First-principles data

decomposition of SiBr$_{3}$I* into SiBr$_{3}$* and I* over Si/Ti-terminated TiSi$_{2}$(131) in the C54 phase (lattice constants ordered a < b < c)
functional: r2SCAN+rVV10//rev-vdW-DF2
remark: the same calculation in rev-vdW-DF2 missed its lab check; an adsorbate has partly split; it probably has a faster way to split; no saddle, as the path falls straight to the products; the top lies below the separated reactants or products
energy of the proposed path's top above the adsorbed reactant: -0.04 eV

AlBrI$_{2}$–I bond-breaking step AlBrI$_{3}$* → AlBrI$_{2}$* + I* on Al-terminated D023-ZrAl$_{3}$(110)
functional: r2SCAN+rVV10//rev-vdW-DF2
remark: the same calculation in rev-vdW-DF2 missed its lab check; no saddle, as the path falls straight to the products
energy of the proposed path's top above the adsorbed reactant: 0.22 eV

AlH(CH$_{3}$)$_{2}$Cl(a) → AlH(CH$_{3}$)Cl(a) + CH$_{3}$(a) at the Al-terminated NiAl(100) surface
functional: optB88-vdW//rev-vdW-DF2
remark: the same calculation in rev-vdW-DF2 missed its lab check; a bond is so stretched that an adsorbate may be little more than its pieces; the path may not begin at the reactant's pose; no saddle, as the path falls straight to the products; the top lies below the separated reactants or products
energy of the proposed path's top above the adsorbed reactant: -0.02 eV

H$_{2}$O$_{2}$(ads) → 2 OH(ads) on Mo(110) with 10.7 preadsorbed O atoms per nm², 1.12 nm² cell
functional: rev-vdW-DF2
remark: this method missed its lab check on clean surfaces' barriers; an adsorbed state may be short-lived; the layer has a lower arrangement that the search missed; no saddle, as the path falls straight to the products; the top lies below the separated reactants or products
energy of the proposed path's top above the adsorbed reactant: -0.02 eV